1. Ca3 O4 Zn1 in P4/mmm: HSE06 calculated minimum direct band gap 4.32 eV
2. Cu2MoO4 in C2/c, no spin: r²SCANh calculated minimum direct band gap 2.46 eV, ρ 4.89 g/cm³